Calculations on gas-phase fragmentation of the RuOCl2⁻ anion to RuCl2⁻ and atomic oxygen with ωB97M-V//ωB97X-D3(BJ) (remark: not checked against measurements; unsure, as CCSD(T) disagrees) yield a dissociation energy at 0 K of 4.40 eV.
Calculations on gas-phase fragmentation of the TiF2(NH3)⁻ anion to TiF(NH3)⁻ and atomic fluorine with ωB97M-V//ωB97X-D3(BJ) (remark: not checked against measurements; spin-contaminated) yield a dissociation energy at 0 K of 6.44 eV.
With ωB97M-V//ωB97X-D3(BJ), we obtain for the reaction GaFCl⁺(g) → GaCl(g) + F⁺(g) (remark: not checked against measurements) a dissociation energy at 0 K of 11.81 eV.
With ωB97M-V//ωB97X-D3(BJ), we obtain for the gas-phase dissociation PhCOOH⁻ → C7H5O2⁻ (SMILES [O]C(=O)c1ccccc1) + H (parent molecule: benzoic acid) (remark: not checked against measurements) a dissociation energy at 0 K of 1.25 eV.
With ωB97M-V//ωB97X-D3(BJ), we obtain for the reaction CH2I2⁺(g, rearranged) → CH2I(g) + I⁺(g) (remark: not checked against measurements) a dissociation energy at 0 K of 3.32 eV.
Calculations on SiH3⁺ formation by elimination of neutral Ir(CO)2 from gas-phase Ir(SiH3)(CO)2⁺ with ωB97M-V//ωB97X-D3(BJ) (remark: not checked against measurements; includes a large, rough spin-orbit shift) yield a dissociation energy at 0 K of 2.88 eV.
Calculations on removal of one neutral chlorine atom from SbCl2I⁺ in vacuum to leave SbClI⁺ with ωB97M-V//ωB97X-D3(BJ) (remark: not checked against measurements) yield a dissociation energy at 0 K of 1.79 eV.
With ωB97M-V//ωB97X-D3(BJ), we obtain for the gas-phase dissociation SiF2(NHtBu)⁻ → SiF(NHtBu)⁻ + F (remark: not checked against measurements) a dissociation energy at 0 K of 6.58 eV.
Calculations on the gas-phase dissociation Si(NMe2)2(OMe)⁻ → Si(NMe2)(OMe) + NMe2⁻ with ωB97M-V//ωB97X-D3(BJ) (remark: not checked against measurements) yield a dissociation energy at 0 K of 2.46 eV.
Calculations on the dissociation of MoF5(NH2)⁺ into MoF5⁺ and NH2 in the gas phase with ωB97M-V//ωB97X-D3(BJ) (remark: not checked against measurements) yield a dissociation energy at 0 K of 1.94 eV.
With ωB97M-V//ωB97X-D3(BJ), we obtain for the gas-phase dissociation RhCp(NCMe)⁺ → RhCp⁺ + MeCN (NCMe: acetonitrile) (remark: not checked against measurements) a dissociation energy at 0 K of 2.00 eV.
With ωB97M-V//ωB97X-D3(BJ), we obtain for the gas-phase dissociation InMe(NCO)⁻ → In(NCO)⁻ + CH3 (remark: not checked against measurements) a dissociation energy at 0 K of 2.29 eV.